Crystal  System  Theory  Remark  Result
dried amorphous SiO2, with strained, exposed Si and 1.4 free OH per nm²  C atom (in C9H24N3Zr; bonded to 3 H and N; C-N 1.45 Å) of reacted Zr(NEtMe)4 (split into C9H24N3Zr (on O and Si) and C3H8N (on Si)), coverage 0.69 per nm²  HSE06 ΔSCF on r²SCAN+rVV10 geometries  not checked against measurements; one small patch, and a learned potential made the glass; the surface is metastable, as it has a lower form; other products may be lower  C 1s CLS relative to gas-phase Zr(NEtMe)4 reference (C bonded to 3 H and N, mean over 4 atoms) -0.70 eV
bare (0001) surface of α-Al2O3  C atom (in C11H10Co2O5; bonded to 3 H and C; one of 3 alike) of the adsorbed product of the step CCTBA → CO* + C11H10Co2O5* (CCTBA dissociates at its Co-C bond), at a coverage of 0.73/nm²  PBEsol ΔSCF on r²SCAN+rVV10 geometries  not checked against measurements; the product may have lower forms  core-level C 1s binding-energy shift (relative to C bonded to 3 H and C in gaseous CCTBA) -0.71 eV
bare Ru(0001)  C atom (in C9H15Pt; bonded to 3 H and Pt; one of 3 alike) of the adsorbed product of the step Pt(MeCp)Me3 → C9H15Pt* + H* (Pt(MeCp)Me3 dissociates at a C-H bond of the ring's methyl), coverage 0.99 per nm²  RPBE ΔSCF on r²SCAN+rVV10 geometries  not checked against measurements; the product may have lower forms; a charge-transfer final state, so the main line may lie higher  C 1s XPS chemical shift vs. C bonded to 3 H and Pt in gas-phase (MeCp)PtMe3 (adsorbate-free surface work function added) 0.06 eV
amorphous HfO2 surface at a coverage of 6.7 OH per nm²  C atom (in a molecule with no bond to the surface; bonded to 3 H and S) of intact adsorbed MeSO3H, at a coverage of 0.84/nm²  PBEsol ΔSCF on r²SCAN+rVV10 geometries  not checked against measurements; one small patch, and a learned potential made the glass; at best metastable, as a reacted form is lower  C 1s core-level shift relative to C bonded to 3 H and S in gas-phase MeSO3H -1.89 eV